First-principles data

With PBEsol+DMFT, we obtain for orthorhombic perovskite CaVO₃ (100) (thickness t = 5.3 Å) a largest persistent d-electron local moment in the paramagnet of 0.484 μ_B, a max. d-shell μ_inst of 1.584 μ_B and a mass enhancement m*/m of 1.752.
Calculations on Fe₁₃Ge₃ (No. 221) with PBEsol+DMFT yield a largest persistent d-electron local moment in the paramagnet of 2.425 μ_B and a max. d-shell μ_inst of 2.654 μ_B.
With PBEsol+DMFT, we obtain for an aluminum-on-zinc substitution in Zn₂MnPN₄ (No. 42) (1 of 8 replaced) a largest persistent d-electron local moment in the paramagnet of 4.348 μ_B and a max. d-shell μ_inst of 4.422 μ_B.
Calculations on Cu substituting for Si in Ba3SiO5 (I4/mcm) (1 in 4) with PBEsol+DMFT yield a largest persistent d-electron local moment in the paramagnet of 0.006 μ_B and a max. d-shell μ_inst of 0.123 μ_B.
Calculations on a neutral vacant molybdenum site (site 1 of 2) in Cr₃WMo₂C₆ (No. 156) (48 atoms per supercell) with PBEsol+DMFT yield a largest persistent d-electron local moment in the paramagnet of 0.098 μ_B and a max. d-shell μ_inst of 1.857 μ_B.
With PBEsol+DMFT, we obtain for a silver-on-platinum substitution (11-fold site) in MnPt₅P (No. 123) (1 of 20 replaced) a largest persistent d-electron local moment in the paramagnet of 4.148 μ_B and a max. d-shell μ_inst of 4.225 μ_B.
With PBEsol+DMFT, we obtain for Cl substituting for Te in Y6FeTe2 (P-62m) (1 in 6) a largest persistent d-electron local moment in the paramagnet of 0.869 μ_B and a max. d-shell μ_inst of 2.047 μ_B.
With PBEsol+DMFT, we obtain for a nitrogen-on-oxygen substitution in CaCuO₂ (No. 123) (1 of 16 replaced) a largest persistent d-electron local moment in the paramagnet of 0.442 μ_B and a max. d-shell μ_inst of 0.892 μ_B.
With PBEsol+DMFT, we obtain for Cu substituting for Mg in MgAl2O4 spinel (Fd-3m) (25% Cu) a largest persistent d-electron local moment in the paramagnet of 0.944 μ_B and a max. d-shell μ_inst of 0.974 μ_B.
Calculations on Ta₃Mo₂Cr₃N₄ (No. 99) with PBEsol+DMFT yield a largest persistent d-electron local moment in the paramagnet of 2.104 μ_B and a max. d-shell μ_inst of 2.673 μ_B.
Calculations on a silicon-on-arsenic substitution in Sr₂Cr₃As₂O₂ (No. 5) (1 of 8 replaced) with PBEsol+DMFT yield a largest persistent d-electron local moment in the paramagnet of 3.633 μ_B and a max. d-shell μ_inst of 3.743 μ_B.
With PBEsol+DMFT, we obtain for Hf₃FeCo₂ (No. 164) a largest persistent d-electron local moment in the paramagnet of 0.614 μ_B and a max. d-shell μ_inst of 1.717 μ_B.